Formula, Case, Method, Remark, Result
I in place of one W atom 2.2 Å below the W(110) surface, -, rev-vdW-DF2, this method missed its lab check on pure metals, "reaction energy for substituting I for W, consuming HI(g) and yielding ½ H2(g) and W(s) 4.82 eV; segregation energy E_seg with respect to the same type of site at a depth of 4.4 Å (negative if this site is favoured) 0.22 eV"
Cu in place of one Rh atom 1.2 Å below the Rh(110) surface, -, RPBE on rescaled rev-vdW-DF2 geometries, the same calculation in rev-vdW-DF2 missed its lab check on pure metals, reaction energy ΔE for host + Cu(s) → Cu-substituted host + Rh(s) 0.18 eV; segregation energy E_seg with respect to the same type of site at a depth of 5.2 Å (negative if this site is favoured) -0.07 eV
substitutional Mo atom in the top layer of Ti(0001), -, BEEF-vdW on rescaled rev-vdW-DF2 geometries, "the same calculation in rev-vdW-DF2 missed its lab check on pure metals; magnetic, but relaxed without spin", reaction energy ΔE for host + Mo(s) → Mo-substituted host + Ti(s) 0.23 eV
Hf substituting for one Nb atom at a depth of 3.3 Å in Si-terminated NbSi2(10-12), -, r2SCAN+rVV10 on rescaled rev-vdW-DF2 geometries, the same calculation in rev-vdW-DF2 missed its lab check on pure metals, reaction energy ΔE for host + Hf(s) → Hf-substituted host + Nb(s) 0.21 eV; segregation energy E_seg with respect to the same type of site at a depth of 4.1 Å (negative if this site is favoured) -0.10 eV
C substituting for one Ru atom at a depth of 1.3 Å in Al-terminated RuAl(100), optimized geometry has C off its nominal site, r2SCAN+rVV10 on rescaled rev-vdW-DF2 geometries, the same calculation in rev-vdW-DF2 missed its lab check on pure metals, ΔE for host + CH4(g) → host with C in place of one Ru + 2 H2(g) + Ru(s) 4.34 eV; segregation energy E_seg with respect to the same type of site at a depth of 4.3 Å (negative if this site is favoured) 0.12 eV
"Al_Si in RhSi(011) (MnP type, Si termination, depth 2.6 Å)", "crystal axes b, a, c in order of increasing length", r2SCAN+rVV10 on rescaled rev-vdW-DF2 geometries, the same calculation in rev-vdW-DF2 missed its lab check on pure metals, reaction energy ΔE for host + Al(s) → Al-substituted host + Si(s) 0.16 eV; segregation energy E_seg with respect to the same type of site at a depth of 4.2 Å (negative if this site is favoured) -0.12 eV
θ-CuAl2(001) slab with one Ti atom substituted at the Cu site 3.5 Å below its Al-terminated surface, -, RPBE on rescaled rev-vdW-DF2 geometries, the same calculation in rev-vdW-DF2 missed its lab check on pure metals, reaction energy ΔE for host + Ti(s) → Ti-substituted host + Cu(s) 1.20 eV
Al/Sc-terminated Al3Sc(111) with one Al atom 4.9 Å below the surface replaced by Sb, -, rev-vdW-DF2, this method missed its lab check on pure metals, "ΔE_sub (Sb from SbH3(g) − 3/2 H2(g), Al to Al(s)) -1.01 eV"
Ge in place of one Si atom 0.5 Å below the Si-terminated tetragonal WSi2(112) surface, -, RPBE on rescaled rev-vdW-DF2 geometries, the same calculation in rev-vdW-DF2 missed its lab check on pure metals, reaction energy ΔE for host + Ge(s) → Ge-substituted host + Si(s) 0.10 eV; segregation energy E_seg with respect to the same type of site at a depth of 4.4 Å (negative if this site is favoured) -0.64 eV
single Ga_Si defect 0.5 Å beneath the Si-terminated t-MoSi2(112) surface, -, RPBE on rescaled rev-vdW-DF2 geometries, the same calculation in rev-vdW-DF2 missed its lab check on pure metals, "ΔE_sub (Ga from GaH3(g) − 3/2 H2(g), Si to Si(s)) -1.12 eV; segregation energy E_seg with respect to the same type of site at a depth of 4.4 Å (negative if this site is favoured) -0.64 eV"
Al-terminated Al3Ta(110) slab with Hf substituted at one Al site 4.0 Å below the surface, -, r2SCAN+rVV10 on rescaled rev-vdW-DF2 geometries, the same calculation in rev-vdW-DF2 missed its lab check on pure metals, reaction energy ΔE for host + Hf(s) → Hf-substituted host + Al(s) 0.77 eV
Al-doped stepped Ru(10-15) (one dopant atom on the Ru site 0.8 Å below the surface), -, RPBE on rescaled rev-vdW-DF2 geometries, the same calculation in rev-vdW-DF2 missed its lab check on pure metals, reaction energy ΔE for host + Al(s) → Al-substituted host + Ru(s) -1.52 eV; segregation energy E_seg with respect to the same type of site at a depth of 3.9 Å (negative if this site is favoured) -0.74 eV
Zn_Cu in Cu(110) (site depth 2.5 Å), -, BEEF-vdW on rescaled rev-vdW-DF2 geometries, the same calculation in rev-vdW-DF2 missed its lab check on pure metals, reaction energy ΔE for host + Zn(s) → Zn-substituted host + Cu(s) -0.23 eV; segregation energy E_seg with respect to the same type of site at a depth of 3.7 Å (negative if this site is favoured) -0.03 eV
Ge in place of one Rh atom 4.3 Å below the Al/Rh-terminated RhAl(110) surface, -, BEEF-vdW on rescaled rev-vdW-DF2 geometries, the same calculation in rev-vdW-DF2 missed its lab check on pure metals, reaction energy ΔE for host + Ge(s) → Ge-substituted host + Rh(s) 3.69 eV
Si-terminated PtSi(011) slab with In substituted at one Si site 5.1 Å below the surface, "crystal axes b, a, c in order of increasing length", BEEF-vdW on rescaled rev-vdW-DF2 geometries, the same calculation in rev-vdW-DF2 missed its lab check on pure metals, "ΔE_sub (In from InH3(g) − 3/2 H2(g), Si to Si(s)) -1.34 eV"
Al-terminated Al3Ti(110) slab with N substituted at one Al site 4.0 Å below the surface, optimized geometry has N off its nominal site, r2SCAN+rVV10 on rescaled rev-vdW-DF2 geometries, the same calculation in rev-vdW-DF2 missed its lab check on pure metals, "ΔE_sub (N from NH3(g) − 3/2 H2(g), Al to Al(s)) 1.30 eV"